Simulation summary

Formula	System	Method	Remark	Result
gaseous TiBr⁺	triplet, cation of: titanium monobromide	ωB97X-D3(BJ)	-	Hirshfeld charge on the Ti atom 1.07 e; Hirshfeld charge on the Br atom -0.07 e; Hirshfeld spin population on the Ti atom 1.96; Hirshfeld spin population on the Br atom 0.04
gaseous Ti(NMe2)2(OH)⁻	singlet, anion of: bis(dimethylamido)(hydroxo)titanium	ωB97X-D3(BJ)	a ground state's spin is unsure	Hirshfeld charge on the Ti atom 0.13 e; Hirshfeld charge on each dimethylamido ligand -0.38 e; Hirshfeld charge on the hydroxo ligand -0.35 e
gaseous Ti(NEtMe)3⁻	triplet, anion of: tris(ethylmethylamido)titanium	ωB97X-D3(BJ)	-	Hirshfeld charge on the Ti atom 0.21 e; Hirshfeld charge on each ethylmethylamido ligand -0.40 e; Hirshfeld spin population on the Ti atom 1.74; Hirshfeld spin population on each ethylmethylamido ligand 0.09
gaseous TiMe3	name: trimethyltitanium	ωB97X-D3(BJ)	-	Hirshfeld charge on the Ti atom 0.57 e; Hirshfeld charge on each methyl ligand -0.19 e; Hirshfeld spin population on the Ti atom 1.00; Hirshfeld spin population on each methyl ligand 0
gaseous TiCl(NH2)3⁻	doublet, anion of: triamidochlorotitanium	ωB97X-D3(BJ)	-	Hirshfeld charge on the Ti atom 0.32 e; Hirshfeld charge on the Cl atom -0.42 e; least positive Hirshfeld charge on one amido ligand -0.31 e; most positive Hirshfeld charge on one amido ligand -0.29 e; Hirshfeld spin population on the Ti atom 0.90; Hirshfeld spin population on the Cl atom 0.03
gaseous TiCp(OMe)2⁺	singlet, cation of: (cyclopentadienyl)dimethoxotitanium	ωB97X-D3(BJ)	-	Hirshfeld charge on the Ti atom 0.72 e; Hirshfeld charge on the cyclopentadienyl ligand 0.32 e; Hirshfeld charge on each methoxo ligand -0.02 e
gaseous TiCl(OH)2⁺	singlet, cation of: chlorodihydroxotitanium	ωB97X-D3(BJ)	-	Hirshfeld charge on the Ti atom 0.99 e; Hirshfeld charge on the Cl atom 0.00 e; Hirshfeld charge on each hydroxo ligand 0.00 e
gaseous TiI2⁻	quartet, anion of: titanium diiodide	ωB97X-D3(BJ)	a ground state's spin is unsure	Hirshfeld charge on the Ti atom -0.11 e; Hirshfeld charge on each I atom -0.44 e; Hirshfeld spin population on the Ti atom 2.84; Hirshfeld spin population on each I atom 0.08
gaseous TiCl(OH)3⁺	doublet, cation of: chlorotrihydroxotitanium	ωB97X-D3(BJ)	-	Hirshfeld charge on the Ti atom 0.82 e; Hirshfeld charge on the Cl atom 0.17 e; least positive Hirshfeld charge on one hydroxo ligand -0.02 e; most positive Hirshfeld charge on one hydroxo ligand 0.06 e; Hirshfeld spin population on the Ti atom -0.03; Hirshfeld spin population on the Cl atom 0.61
gaseous TiCl⁺	triplet, cation of: titanium monochloride	ωB97X-D3(BJ)	-	Hirshfeld charge on the Ti atom 1.11 e; Hirshfeld charge on the Cl atom -0.11 e; Hirshfeld spin population on the Ti atom 1.96; Hirshfeld spin population on the Cl atom 0.04
gaseous TiI3	name: titanium triiodide	ωB97X-D3(BJ)	-	Hirshfeld charge on the Ti atom 0.28 e; Hirshfeld charge on each I atom -0.09 e; Hirshfeld spin population on the Ti atom 1.03; Hirshfeld spin population on each I atom -0.01
gaseous TiCpF3⁻	doublet, anion of: (cyclopentadienyl)trifluorotitanium	ωB97X-D3(BJ)	-	Hirshfeld charge on the Ti atom 0.39 e; Hirshfeld charge on the cyclopentadienyl ligand -0.32 e; least positive Hirshfeld charge on one F atom -0.38 e; most positive Hirshfeld charge on one F atom -0.34 e; Hirshfeld spin population on the Ti atom 0.87; Hirshfeld spin population on the cyclopentadienyl ligand 0.05
gaseous TiCl4(CO)	name: carbonyltetrachlorotitanium	ωB97X-D3(BJ)	-	Hirshfeld charge on the Ti atom 0.39 e; least positive Hirshfeld charge on one Cl atom -0.12 e; most positive Hirshfeld charge on one Cl atom -0.11 e; Hirshfeld charge on the carbonyl ligand 0.10 e
gaseous TiH⁺	triplet, cation of: titanium monohydride	ωB97X-D3(BJ)	-	Hirshfeld charge on the Ti atom 1.13 e; Hirshfeld charge on the H atom -0.13 e; Hirshfeld spin population on the Ti atom 2.01; Hirshfeld spin population on the H atom -0.01